| Crystal | System | Theory | Remark | Result |
|---|---|---|---|---|
| bixbyite diindium trioxide | pair made of interstitial fluorine and an indium vacancy, 6-fold O-coordinated In site, mean distance 2.19 Å, total magnetic moment 2 μB for q = 0 and 1 μB for q = -1 | HSE06 | the same atoms are lower as another defect; one charge is never the lowest (negative U); such barriers missed their lab check, and real ones can be far lower | classical barrier for electron capture at charge state 0 (configuration-coordinate diagram) 0.18 eV |
| Pt(CH2CHCH2)* dissociation to Pt(CH2CCH2)* + H* at the (111) surface of platinum | - | harmonic transition-state theory on rev-vdW-DF2 | this method missed its lab check on barriers | log10(k1/s⁻¹), forward step, T = 200 °C 2.8; log10(k1/s⁻¹), forward step, T = 300 °C 4.6; log10(k1/s⁻¹), forward step, T = 400 °C 5.8; lg(k_rev/s⁻¹) at 300 °C, site-normalised, unit coverages 5.7 |